First-principles data

Cs₂Ga₆Ge₃S₁₄ in P-3m1 by r2SCAN+rVV10 -> number of 5p electrons per cesium atom in filled states 6.0, band center ε_5p − E_VBM of occupied Cs states -8.08 eV, number of 4s electrons per gallium atom in filled states 1.0, band center ε_4s − E_VBM of occupied Ga states -8.13 eV, number of 4p electrons per gallium atom in filled states 1.7, number of 4s electrons per germanium atom in filled states 1.5
Ba₂Rh₂SnSi in P4mm by r2SCAN+rVV10 -> number of 5p electrons per barium atom in filled states 6.0, DOS-weighted average of E − EF over occupied Ba 5p states -14.14 eV, number of 4d electrons per rhodium atom in filled states 8.5, DOS-weighted average of E − EF over occupied Rh 4d states -2.82 eV, number of 5s electrons per tin atom in filled states 1.6, DOS-weighted average of E − EF over occupied Sn 5s states -7.58 eV
LaCo₂Al in P6₃/mmc by r²SCAN -> number of 5d electrons per lanthanum atom in filled states 2.1, DOS-weighted average of E − EF over occupied La 5d states -2.16 eV, number of 4f electrons per lanthanum atom in filled states 0.2, DOS-weighted average of E − EF over occupied La 4f states -1.70 eV, number of 3d electrons per cobalt atom in filled states 7.8, DOS-weighted average of E − EF over occupied Co 3d states -2.50 eV
C₁₅H₁₄N₂OS in P-1 by r2SCAN+rVV10 -> number of 2p electrons per carbon atom in filled states 2.8, band center ε_2p − E_VBM of occupied C states -4.84 eV, number of 1s electrons per hydrogen atom in filled states 0.7, band center ε_1s − E_VBM of occupied H states -5.76 eV, number of 2p electrons per oxygen atom in filled states 4.6, band center ε_2p − E_VBM of occupied O states -3.33 eV
Zr₂FeGa₃ in P6₃/mmc by r²SCAN -> number of 4d electrons per zirconium atom in filled states 3.1, DOS-weighted average of E − EF over occupied Zr 4d states -1.77 eV, number of 3d electrons per iron atom in filled states 6.7, DOS-weighted average of E − EF over occupied Fe 3d states -2.63 eV, number of 4s electrons per gallium atom in filled states 1.0, DOS-weighted average of E − EF over occupied Ga 4s states -7.14 eV
KTaP₂O₆(P₂O₇) in P2₁2₁2₁ by r²SCAN -> number of 3p electrons per potassium atom in filled states 6.0, band center ε_3p − E_VBM of occupied K states -9.28 eV, number of 5d electrons per tantalum atom in filled states 2.3, band center ε_5d − E_VBM of occupied Ta states -4.89 eV, number of 3p electrons per phosphorus atom in filled states 1.1, band center ε_3p − E_VBM of occupied P states -5.44 eV
MgSnP₂O₇ in P2₁/c by r²SCAN -> number of 2p electrons per oxygen atom in filled states 5.1, band center ε_2p − E_VBM of occupied O states -3.94 eV
Ti₂OF₅ in P3₂21 by r2SCAN+U -> number of 3d electrons per titanium atom in filled states 1.9, band center ε_3d − E_VBM of occupied Ti states -5.21 eV, number of 2p electrons per oxygen atom in filled states 4.7, band center ε_2p − E_VBM of occupied O states -4.57 eV, number of 2p electrons per fluorine atom in filled states 5.6, band center ε_2p − E_VBM of occupied F states -6.46 eV
LaPt4CuGa2 in R-3m by r²SCAN -> number of 3d electrons per copper atom in filled states 9.7, DOS-weighted average of E − EF over occupied Cu 3d states -2.64 eV, number of 4s electrons per gallium atom in filled states 1.2, DOS-weighted average of E − EF over occupied Ga 4s states -7.30 eV, number of 4p electrons per gallium atom in filled states 2.3, DOS-weighted average of E − EF over occupied Ga 4p states -4.05 eV
ScZr₂InC in P4/mmm by r²SCAN -> number of 5p electrons per indium atom in filled states 2.6, DOS-weighted average of E − EF over occupied In 5p states -2.22 eV, number of 2p electrons per carbon atom in filled states 3.4, DOS-weighted average of E − EF over occupied C 2p states -3.27 eV
CaNi₄SbAs₂ in P4/mmm by r²SCAN -> number of 4s electrons per arsenic atom in filled states 1.7, DOS-weighted average of E − EF over occupied As 4s states -12.09 eV, number of 4p electrons per arsenic atom in filled states 4.0, DOS-weighted average of E − EF over occupied As 4p states -4.35 eV
CuHgCr₄S₈ in F-43m by r²SCAN -> number of 3p electrons per sulfur atom in filled states 4.7, DOS-weighted average of E − EF over occupied S 3p states -3.18 eV
K₂TaPN₄ in I-4 by r²SCAN -> number of 2p electrons per nitrogen atom in filled states 4.4, band center ε_2p − E_VBM of occupied N states -2.97 eV
Ca₂In₃Ga₂ in C2/m by r²SCAN -> number of 5s electrons per indium atom in filled states 1.2, DOS-weighted average of E − EF over occupied In 5s states -5.27 eV, number of 5p electrons per indium atom in filled states 2.2, DOS-weighted average of E − EF over occupied In 5p states -2.83 eV, number of 4s electrons per gallium atom in filled states 1.2, DOS-weighted average of E − EF over occupied Ga 4s states -6.42 eV
CaLaPt₂Ga₂ in P-3m1 by r²SCAN -> number of 4s electrons per gallium atom in filled states 1.4, DOS-weighted average of E − EF over occupied Ga 4s states -6.54 eV, number of 4p electrons per gallium atom in filled states 2.3, DOS-weighted average of E − EF over occupied Ga 4p states -2.64 eV
Y2OSeF2 in P63/m by r²SCAN -> number of 2p electrons per fluorine atom in filled states 5.6, band center ε_2p − E_VBM of occupied F states -5.63 eV
Ta₂NbRu in P4/mmm by r²SCAN -> number of 5d electrons per tantalum atom in filled states 3.8, DOS-weighted average of E − EF over occupied Ta 5d states -2.43 eV, number of 4d electrons per niobium atom in filled states 4.4, DOS-weighted average of E − EF over occupied Nb 4d states -2.04 eV, number of 4d electrons per ruthenium atom in filled states 7.2, DOS-weighted average of E − EF over occupied Ru 4d states -3.03 eV
C12H8F3N3O in P-1 by r2SCAN+rVV10 -> number of 2p electrons per nitrogen atom in filled states 3.5, band center ε_2p − E_VBM of occupied N states -4.60 eV, number of 2p electrons per fluorine atom in filled states 5.1, band center ε_2p − E_VBM of occupied F states -6.31 eV
Sr₂Pd₄In₃Bi in P-4m2 by r²SCAN -> number of 4d electrons per palladium atom in filled states 9.4, DOS-weighted average of E − EF over occupied Pd 4d states -3.00 eV, number of 5s electrons per indium atom in filled states 1.4, DOS-weighted average of E − EF over occupied In 5s states -5.62 eV, number of 5p electrons per indium atom in filled states 2.2, DOS-weighted average of E − EF over occupied In 5p states -2.43 eV
C₁₁H₅F₄NO in P-1 by r2SCAN+rVV10 -> number of 2p electrons per nitrogen atom in filled states 4.1, band center ε_2p − E_VBM of occupied N states -5.53 eV, number of 2p electrons per fluorine atom in filled states 5.2, band center ε_2p − E_VBM of occupied F states -6.45 eV
YMn2P2 in I4/mmm by r²SCAN -> number of 4d electrons per yttrium atom in filled states 2.2, number of 3d electrons per manganese atom in filled states 5.8, DOS-weighted average of E − EF over occupied Mn 3d states -2.73 eV, number of 3p electrons per phosphorus atom in filled states 3.9, DOS-weighted average of E − EF over occupied P 3p states -4.42 eV
BaLaCuSe3 in Cmcm by r2SCAN+rVV10 -> number of 5p electrons per barium atom in filled states 6.0, band center ε_5p − E_VBM of occupied Ba states -12.87 eV, number of 5d electrons per lanthanum atom in filled states 1.9, number of 4f electrons per lanthanum atom in filled states 0.2, band center ε_4f − E_VBM of occupied La states -1.34 eV, number of 3d electrons per copper atom in filled states 9.8
C8H12CuN6O8 in P21/c by r2SCAN+rVV10 -> number of 2p electrons per nitrogen atom in filled states 2.9, band center ε_2p − E_VBM of occupied N states -5.45 eV, number of 1s electrons per hydrogen atom in filled states 0.6, band center ε_1s − E_VBM of occupied H states -6.51 eV
C₁₂H₉Cl₂N₅OZn₂ in C2/c by r2SCAN+rVV10 -> number of 3d electrons per zinc atom in filled states 9.9, band center ε_3d − E_VBM of occupied Zn states -4.48 eV, number of 2p electrons per carbon atom in filled states 2.7, band center ε_2p − E_VBM of occupied C states -4.97 eV, number of 2p electrons per oxygen atom in filled states 5.3, band center ε_2p − E_VBM of occupied O states -2.64 eV
HfPd₅In₂ in I4/mmm by r²SCAN -> number of 5d electrons per hafnium atom in filled states 2.7, DOS-weighted average of E − EF over occupied Hf 5d states -3.31 eV, number of 4d electrons per palladium atom in filled states 9.3, DOS-weighted average of E − EF over occupied Pd 4d states -3.42 eV, number of 5s electrons per indium atom in filled states 1.0, DOS-weighted average of E − EF over occupied In 5s states -6.74 eV
Pt₄Cu₃Zn in I4/mmm by r²SCAN -> number of 5d electrons per platinum atom in filled states 9.2, DOS-weighted average of E − EF over occupied Pt 5d states -2.98 eV, number of 3d electrons per copper atom in filled states 9.7, DOS-weighted average of E − EF over occupied Cu 3d states -2.35 eV, number of 3d electrons per zinc atom in filled states 10, DOS-weighted average of E − EF over occupied Zn 3d states -7.06 eV
La₂Ag₃Al₄Sn in P-4m2 by r²SCAN -> number of 5d electrons per lanthanum atom in filled states 2.3, DOS-weighted average of E − EF over occupied La 5d states -2.01 eV, number of 4f electrons per lanthanum atom in filled states 0.1, DOS-weighted average of E − EF over occupied La 4f states -1.62 eV, number of 4d electrons per silver atom in filled states 9.7, DOS-weighted average of E − EF over occupied Ag 4d states -5.61 eV
Fe5Ge3O12 in Fdd2 by r2SCAN+U -> number of 3d electrons per iron atom in filled states 5.9, band center ε_3d − E_VBM of occupied Fe states -4.93 eV, number of 4s electrons per germanium atom in filled states 0.5, band center ε_4s − E_VBM of occupied Ge states -9.09 eV, number of 4p electrons per germanium atom in filled states 1.0, band center ε_4p − E_VBM of occupied Ge states -6.03 eV
Co2Ni4Cu in R-3m by r²SCAN -> number of 3d electrons per cobalt atom in filled states 7.7, DOS-weighted average of E − EF over occupied Co 3d states -3.01 eV, number of 3d electrons per nickel atom in filled states 8.8, DOS-weighted average of E − EF over occupied Ni 3d states -2.32 eV, number of 3d electrons per copper atom in filled states 9.8, DOS-weighted average of E − EF over occupied Cu 3d states -3.14 eV
Sr2Mg3In4Al in P-4m2 by r²SCAN -> number of 5s electrons per indium atom in filled states 1.4, DOS-weighted average of E − EF over occupied In 5s states -5.50 eV, number of 5p electrons per indium atom in filled states 3.0, DOS-weighted average of E − EF over occupied In 5p states -1.99 eV, number of 3p electrons per aluminum atom in filled states 2.4, DOS-weighted average of E − EF over occupied Al 3p states -2.82 eV
Sn2GeAsP2 in Fmm2 by r²SCAN -> number of 5s electrons per tin atom in filled states 1.5, DOS-weighted average of E − EF over occupied Sn 5s states -7.26 eV, number of 5p electrons per tin atom in filled states 2.1, number of 4s electrons per germanium atom in filled states 1.6, DOS-weighted average of E − EF over occupied Ge 4s states -7.97 eV, number of 4p electrons per germanium atom in filled states 2.3
GdRhIn₂ in Cmcm by r²SCAN -> number of 5d electrons per gadolinium atom in filled states 2.1, DOS-weighted average of E − EF over occupied Gd 5d states -2.48 eV, number of 4f electrons per gadolinium atom in filled states 7.1, DOS-weighted average of E − EF over occupied Gd 4f states -5.61 eV, number of 4d electrons per rhodium atom in filled states 8.4, DOS-weighted average of E − EF over occupied Rh 4d states -2.30 eV